B4N3P (Pmm2) was studied in PET-MAD-S 1.6 (machine-learned potential), where its θ_D from elastic constants equals 1498 K.

Within r²SCAN, C4Si (R-3m) is found to have a θ_D from elastic constants of 1534 K.

Within GGA-PBEsol, In2NbSbO8 (No. 8) is found to have a θ_D from elastic constants of 351.9 K.

Within r²SCAN, HfNbC2 (No. 123) is found to have a θ_D from elastic constants of 652.5 K.

zinc metasilicate (No. 62) was studied in MACE-MPA-0 (machine-learned potential), where its θ_D from elastic constants equals 782.1 K.

Within r²SCAN, InGa2As3 (P63mc) is found to have a θ_D from elastic constants of 303.5 K.

Within LDA, GaAlSb2 (R3m) is found to have a θ_D from elastic constants of 279.6 K.

Within GGA-PBEsol, body-centered tetragonal carbon is found to have a θ_D from elastic constants of 2021 K. Experiment gives C (diamond, Fd-3m) a Debye temperature of 1860 K (approximate).

Within LDA, Al3N2P (No. 44) is found to have a θ_D from elastic constants of 737.3 K.

Within PET-OMat-S (machine-learned potential), InGa3As3Sb (No. 25) is found to have a θ_D from elastic constants of 264.9 K.

Within GGA-PBEsol, Ba2TiPbO6 (Amm2) is found to have a θ_D from elastic constants of 409.8 K.

Within GGA-PBEsol, WZ gallium arsenide is found to have a θ_D from elastic constants of 325.9 K. In the lab, GaAs (phase not stated) shows a Debye temperature of 345 K (listed as high-temperature value).